First-principles data

PET-OMat-S (machine-learned potential) predicts that trigonal SnGe4Pb7 (space group No. 156) (remark: without LO-TO splitting) has a maximum zone-center phonon frequency (no LO-TO splitting) of 176 cm^-1. DFT-HSE06 predicts that AuBiS2 (space group R-3m) (remark: without LO-TO splitting) has a maximum zone-center phonon frequency (no LO-TO splitting) of 388 cm^-1. DFT-PBEsol predicts that tetragonal MoTiY2O8 (space group No. 82) has a volume of 12 Å^3/atom. DFT-PBEsol predicts that orthorhombic AlInMgO4 (space group No. 74) has an electron effective mass of 0.30 m_e. BEEF-vdW predicts that tetragonal Sn2In4SeS (space group No. 82) has a formation energy of -0.2 eV/atom. DFT-HSE06 predicts that trigonal Mg2Cd2SSe3 (space group No. 156) (remark: without LO-TO splitting) has a maximum zone-center phonon frequency (no LO-TO splitting) of 355 cm^-1. PET-OMat-S (machine-learned potential) predicts that In2GaP3 (space group I-4m2) (at 2 GPa) has an orientation-averaged phonon thermal conductivity at 300 K of 38.75 W m⁻¹ K⁻¹, a lattice thermal conductivity κ⊥ (normal to c) at 300 K of 42.60 W m⁻¹ K⁻¹ and an average lattice thermal conductivity of the isotopically pure crystal at 300 K of 39.58 W m⁻¹ K⁻¹. DFT-HSE06 gives tetragonal SnSi2 (space group No. 141) a calculated minimum direct band gap of 0.630 eV. PET-OMat-S (machine-learned potential) predicts that triclinic Ta2La4Na2S11O (space group No. 1) has a volume of 23 Å^3/atom. rVV10 gives monoclinic GaInSe2Te (space group No. 8) a lowest zone-center optical phonon frequency (negative if imaginary) of 12.26 cm^-1. DFT-HSE06 predicts that cubic AgTeF6 (space group No. 225) (+1.6% equibiaxial strain in (111)) has a calculated electronic band gap of 0.0 eV. PET-OMAD-S (machine-learned potential) gives orthorhombic BeBaSi (space group No. 62) a formation energy of -0.2 eV/atom.